Calculated properties

Compound, Method, Result
"GaSb, doped with 10^19.45 cm⁻³ Ge, grown at 700 °C with anion share 0.66 and 10^−1 bar of hydrogen, annealed at 450 °C", VASP (PBEsol), log₁₀(p/cm⁻³) 19.60; log10 of the number of compensating elementary charges per cm³ 15.59; log10 of the solid solubility limit in atoms/cm³ 20.67; supersaturation Δμ -0.533 eV
"4H-SiC sample with 10^20 aluminum impurity atoms per cubic centimeter, grown at an anion share of 1 and a temperature of 2175 °C", VASP (PBEsol with hybrid band edges), log₁₀(p/cm⁻³) 17.61; log10 of the number of compensating elementary charges per cm³ 17.43; supersaturation Δμ -0.262 eV